{"compound": "SnI3", "space_group": "R-3", "method": "GW (G₀W₀@r²SCAN)", "theoretical band gap [eV]": 3.60}
{"compound": "C22H19NOSe", "space_group": "P1", "system": "at 3 GPa", "method": "rVV10", "theoretical band gap [eV]": 1.79}